| Crystal | Symmetry | System | Theory | Remark | Result |
|---|---|---|---|---|---|
| 4H-CSi | - | defect pair of the hydrogen interstitial and oxygen incorporated on the carbon sublattice, k-type C site, M = 1 μB (q = 0), M = 0 μB (q = -1), metastable structure at q = 0 | HISS | one vibration describes it poorly; such values missed their lab check | Huang–Rhys S of the final charge state 0 after a vertical transition at the geometry of charge state -1 33; ħΩ (charge 0, 0/-1 configuration coordinate) 52 meV; ħΩ (charge -1, 0/-1 configuration coordinate) 54 meV; full width at half maximum of the emission band at 0 K for hole capture at charge -1 0.44 eV |
| MgO | Fm-3m | B on Mg's site, net spin 1 μB at charge 0 and 0 μB at charge -1 | DD-r2SCAN | a lower electronic state was found; one vibration describes it poorly; such values missed their lab check | Huang–Rhys S of the final charge state 0 after a vertical transition at the geometry of charge state -1 39; ħΩ (charge 0, 0/-1 configuration coordinate) 78 meV; Huang–Rhys S of the final charge state -1 after a vertical transition at the geometry of charge state 0 38; ħΩ (charge -1, 0/-1 configuration coordinate) 50 meV; full width at half maximum of the emission band at 0 K for hole capture at charge -1 0.57 eV |
| zinc-blende GaAs | F-43m | interstitial C, net spin 2 μB at charge 0 and 1 μB at charge -1 | HSE06 | the spin is unsure; one vibration describes it poorly; such values missed their lab check | Huang–Rhys S of the final charge state 0 after a vertical transition at the geometry of charge state -1 46; ħΩ (charge 0, 0/-1 configuration coordinate) 8 meV; Huang–Rhys S of the final charge state -1 after a vertical transition at the geometry of charge state 0 33; ħΩ (charge -1, 0/-1 configuration coordinate) 15 meV; full width at half maximum of the emission band at 0 K for hole capture at charge -1 0.13 eV |
| sapphire (Al2O3) | - | defect pair of the hydrogen interstitial and carbon incorporated on the oxygen sublattice, spin magnetic moments of 0 and 1 μB in charge states +1 and 0, respectively | HISS | a lower electronic state was found; one vibration describes it poorly; such values missed their lab check | Huang–Rhys S of the final charge state +1 after a vertical transition at the geometry of charge state 0 26; ħΩ (charge +1, +1/0 configuration coordinate) 74 meV; Huang–Rhys S of the final charge state 0 after a vertical transition at the geometry of charge state +1 83; ħΩ (charge 0, +1/0 configuration coordinate) 62 meV |
| wurtzite AlN | - | defect pair of the hydrogen interstitial and magnesium incorporated on the aluminum sublattice, spin state with total moment 0 μB for defect charge 0 and 1 μB for defect charge -1, metastable form of the defect at charge -1 | HSE06 | one charge is never the lowest (negative U); one vibration describes it poorly; from an extrapolated curve; such values missed their lab check | Huang–Rhys S of the final charge state -1 after a vertical transition at the geometry of charge state 0 28 |
| hafnon (HfO4Si) | - | fluorine incorporated on the oxygen sublattice, spin magnetic moments of 0 and 1 μB in charge states +1 and 0, respectively | r²SCAN | one charge is never the lowest (negative U); one vibration describes it poorly; from an extrapolated curve; such values missed their lab check | Huang–Rhys S of the final charge state 0 after a vertical transition at the geometry of charge state +1 50 |
| cubic Y2O3 | Ia-3 | Sb on Y's site, on the Y site with 6 O neighbours at a mean 2.28 Å, net spin 0 μB at charge -2 and 1 μB at charge -3 | DD-r2SCAN | a lower electronic state was found; it has rearranged away from the named sites; one charge is never the lowest (negative U); one vibration describes it poorly; such values missed their lab check | Huang–Rhys S of the final charge state -2 after a vertical transition at the geometry of charge state -3 98; ħΩ (charge -2, -2/-3 configuration coordinate) 19 meV; ħΩ (charge -3, -2/-3 configuration coordinate) 18 meV |
| rutile O2Sn | - | sulfur incorporated on the oxygen sublattice, spin state with total moment 0 μB for defect charge +2 and 1 μB for defect charge +1, metastable form of the defect at charge +2 | HISS | one charge is never the lowest (negative U); a lower electronic state was found; one vibration describes it poorly; from an extrapolated curve; such values missed their lab check | Huang–Rhys S of the final charge state +1 after a vertical transition at the geometry of charge state +2 97 |